Calculated properties

- tantalum impurity at a Σ13 (510)/[001] symmetric tilt grain boundary in face-centered cubic copper, GB solute coverage = 1.02 atoms nm⁻²: RPBE (remark: the same calculation in r2SCAN missed its lab check) segregation energy from its most stable site in bulk Cu (negative if bound) (most stable site) -0.78 eV